1. low-density amorphous InGaZnO4 (4.75 g/cm³), Zn atom (bonded to 3 O; 2.39 Å from the defect) at interstitial H (charge +1; as a hydroxyl; nearest metals Ga at 2.2 Å, Zn at 2.3 Å, Zn at 2.4 Å, In at 3.1 Å and Ga at 3.1 Å): r²SCAN (remark: not checked against measurements; a learned potential made the glass; includes a lasting rearrangement of the glass; without the cell's charged background, about 0.2 eV higher per unit of positive charge; with the core hole its sign may differ) initial-state contribution to the Zn 1s binding energy shift from the average over Zn atoms in the defect-free film 0.94 eV, initial-state chemical shift of the Zn 1s XPS binding energy from the same atom's defect-free value 0.11 eV